Simulation summary

Compound  System  Functional  Remark  Result
OH-terminated amorphous HfO₂ (6.7 OH nm⁻²)  reaction C6H6N* + H2O → aniline + OH* at a full inhibitor layer of aniline (bound by aniline + OH* → C6H6N* + H2O; 4.2 per nm²), 1.19 nm² cell  HSE06-D3(BJ)//r2SCAN+rVV10  r2SCAN+rVV10 missed its lab check on layers' densities and losses; one patch of a glass that a learned potential made  reaction energy to the adsorbed products, relative to the separated reactants -0.51 eV; reaction energy including product desorption, relative to the separated reactants 0.04 eV; reaction energy for desorption of the gaseous product 0.55 eV
native oxide of molybdenum, modeled as amorphous MoO₃ with 4.1 OH per nm²  reaction Ru(EtCp)2 → C14H17Ru* + H* (by C-H scission; Ru(EtCp)2 = bis(ethylcyclopentadienyl)ruthenium) at a full inhibitor layer of ethanol (bound by EtOH + OH* → C2H5O* + H2O; 3.4 per nm²), less one molecule per cell,, 1.46 nm² cell  r2SCAN+rVV10  not checked against measurements; one patch of a glass that a learned potential made  reaction energy to the adsorbed products, relative to the separated reactants -1.28 eV
clean TiN (100) facet  reaction RuCpEt(CO)2 → Ru(C5H5)(CO)2* + Et* (RuCpEt(CO)2 = dicarbonyl(cyclopentadienyl)(ethyl)ruthenium) at a full inhibitor layer of acetic acid (bound by AcOH → C2H3O2* + ½ H2; 5.6 per nm²), 1.78 nm² cell  optB88-vdW//r2SCAN+rVV10  not checked against measurements; a product has no bond to the surface, and might desorb; other bonds change too  reaction energy to the adsorbed products, relative to the separated reactants 1.32 eV
α-cristobalite SiO₂(101) slab terminated with NH₂ at 4.9 groups/nm²  reaction N-H* + Hf(NEtMe)4 → N-Hf(NEtMe)3* + HNEtMe (Hf(NEtMe)4 = tetrakis(ethylmethylamido)hafnium), 1.63 nm² cell  HSE06-D3(BJ)//r2SCAN+rVV10  not checked against measurements; the slab has a lower form; the surface is metastable, as it has a lower form  reaction energy to the adsorbed products, relative to the separated reactants -1.25 eV; reaction energy including product desorption, relative to the separated reactants -0.86 eV; reaction energy for desorption of the gaseous product 0.39 eV
clean Cu(111) surface  reaction Ru(PhEt)(Et-chd) → RuC8H12* + C8H10* (Ru(PhEt)(Et-chd) = (1-ethyl-1,4-cyclohexadiene)(ethylbenzene)ruthenium), 1.48 nm² cell  rev-vdW-DF2//r2SCAN+rVV10  not checked against measurements; a structure isn't fully relaxed  reaction energy from the separated reactants to the adsorbed products, with the surface annealed -1.16 eV
clean Ru(0001) surface  reaction [C6H15O3Si]* + HfCp2Me2 → Me* + [C6H15O3Si]Hf(C5H5)2Me* (HfCp2Me2 = bis(cyclopentadienyl)dimethylhafnium) at a full inhibitor layer of trimethoxy(propyl)silane (bound by Si(nPr)(OMe)3 → SiC6H15O3* + ½ H2; 1.9 per nm²), 1.57 nm² cell  optB88-vdW//r2SCAN+rVV10  not checked against measurements  reaction energy to the adsorbed products, relative to the separated reactants -0.33 eV
clean Mo(110) surface  reaction WCl5 → WCl* + Cl* + Cl* + Cl* + Cl*, 1.12 nm² cell  optB88-vdW//r2SCAN+rVV10  not checked against measurements  reaction energy to the adsorbed products, relative to the separated reactants -7.73 eV
dimerized Ge(100)-(2×1) surface saturated with one H atom per dimer atom  reaction Ge-H* + MoO2Cl2 → Ge-(MoO2Cl2·H)*, 1.28 nm² cell  HSE06-D3(BJ)//r2SCAN+rVV10  not checked against measurements  reaction energy to the adsorbed products, relative to the separated reactants -0.45 eV